## cadmium(II) sulfate (CdSO₄) in Cmcm
r2SCAN meta-GGA results
calculated bandgap energy: 3.80 eV

## BaBr₂·2H₂O in I4mm
DD-r2SCANH with spin-orbit coupling results
calculated bandgap energy: 7.47 eV

## ordered Cs₀.₂₅K₀.₇₅S in P3̄m1
HSE06 hybrid DFT results
calculated bandgap energy: 2.57 eV

## cubic perovskite rubidium tantalate
HSE06 hybrid DFT results
calculated bandgap energy: 3.46 eV

## C3 Ca1 Cs1 N3 in Fm3̄m
HSE06 hybrid DFT results
calculated bandgap energy: 6.67 eV

## H6 Os1 Zn2 in P2₁/c, start: r²SCAN
GW (G0W0@r2SCAN) results
calculated bandgap energy: 3.03 eV

## Al1 B3 Be1 O7 in P4̄3m
r2SCAN meta-GGA results
calculated bandgap energy: 8.16 eV

## orthorhombic dibarium diphosphate
DD-r2SCANH with spin-orbit coupling results
calculated bandgap energy: 9.18 eV